{"formula": "Zr2SnB (zirconium tin boride)", "sg": "R-3m", "xc": "r²SCAN+rVV10", "remark": "doubtful", "mean magnitude of the group velocity on the Fermi surface [10⁵ m/s]": 6.046}